Formula; Space group; Theory; Lattice vibrational free energy at 50 K [meV atom⁻¹]; Lattice vibrational free energy at 100 K [meV atom⁻¹]; Lattice vibrational free energy at 200 K [meV atom⁻¹]; Lattice vibrational free energy at 298 K [meV atom⁻¹]; Lattice vibrational free energy at 600 K [meV atom⁻¹]; Lattice vibrational free energy at 1000 K [meV atom⁻¹]
trigonal KCaUCl6 (potassium calcium uranium chloride); No. 163; r²SCAN+U; 23; 16; -10; -48; -208; -480
orthorhombic Tb-Ni-Al compound Tb2Ni2Al; No. 71; DFT-r2SCAN; 26; 21; -2; -36; -183; -438
Sr2Ru7O18; P-1; DFT-r2SCAN; 68; 67; 59; 43; -40; -205
rocksalt strontium telluride; -; r²SCAN+rVV10; 17; 10; -20; -61; -233; -521
tetragonal YMn2Ge2 (yttrium manganese germanide); No. 139; DFT-r2SCAN; 31; 27; 9; -21; -154; -390
monoclinic Ba2Sn3O8 (barium tin oxide); No. 12; DFT-r2SCAN; 59; 57; 46; 27; -69; -253
orthorhombic Sc-Fe-Ga compound ScFe6Ga6; No. 71; DFT-r2SCAN; 36; 33; 18; -8; -129; -349
tetragonal Sr4BiNTe; No. 107; r²SCAN+rVV10; 24; 17; -10; -48; -208; -480
cubic Ca3Ir4Ge4 (calcium iridium germanide); No. 217; DFT-r2SCAN; 28; 24; 2; -30; -172; -420
rhombohedral LaZnPO; No. 166; DFT-r2SCAN; 41; 38; 23; -2; -119; -333
orthorhombic CsH2PO2 (cesium hypophosphite); No. 62; DFT-r2SCAN; 123; 118; 101; 77; -26; -207
wurtzite gallium phosphide; -; DFT-r2SCAN; 46; 44; 31; 9; -99; -300
rhombohedral Sr3LaRhO6 (strontium lanthanum rhodium oxide); No. 167; DFT-r2SCAN; 50; 48; 36; 15; -89; -283
tetragonal CuGaRhO4 (copper gallium rhodium oxide); No. 91; DFT-r2SCAN; 67; 66; 57; 41; -42; -209
cubic NaBa4B3N6; No. 229; DFT-r2SCAN; 73; 70; 55; 31; -76; -271
Cs2Pt3Se4; Fmmm; r²SCAN+rVV10; 21; 14; -14; -54; -219; -499
DyMoO4Cl; C2/m; DFT-r2SCAN; 61; 59; 45; 23; -81; -274
monoclinic AgCuPtO4 (silver copper platinum oxide); No. 12; DFT-r2SCAN; 63; 61; 50; 32; -59; -237
orthorhombic SrBr2 (strontium bromide); No. 62; r²SCAN+rVV10; 17; 10; -20; -62; -234; -522
cubic Nb-Ni-Ga compound NbNiGa; No. 216; DFT-r2SCAN; 38; 36; 23; -1; -116; -326
pseudowollastonite (calcium metasilicate); No. 15; DFT-r2SCAN; 83; 82; 74; 59; -20; -176
LaI3; Cmcm; r²SCAN+rVV10; 14; 5; -29; -74; -259; -564
monoclinic BaCaVO(PO4)2; No. 14; r²SCAN+U; 84; 83; 73; 58; -23; -183
orthorhombic CsTmSiS4; No. 19; r²SCAN+rVV10; 40; 36; 17; -12; -140; -369
YAcO2Se; P4mm; DFT-r2SCAN; 43; 40; 24; -2; -120; -335
orthorhombic BaAg2Se2 (barium silver selenide); No. 62; r²SCAN+rVV10; 17; 8; -23; -66; -243; -538
orthorhombic MgTi2O5 (magnesium dititanate); No. 36; DFT-r2SCAN; 74; 73; 67; 53; -22; -176
vacancy-ordered double perovskite Cs2PtBr6; Fm-3m; r²SCAN+rVV10; 18; 9; -22; -65; -241; -534
Ca2MgBiSb; Cmc21; r²SCAN+rVV10; 25; 19; -6; -41; -194; -456
SrLa2Te4; I-42d; r²SCAN+rVV10; 17; 9; -20; -62; -234; -523
orthorhombic Cs2Mn3Se4 (cesium manganese selenide); No. 72; r²SCAN+rVV10; 22; 16; -11; -49; -209; -481
cubic Lu2MgSe4 (lutetium magnesium selenide); No. 227; r²SCAN+rVV10; 26; 21; -2; -36; -184; -439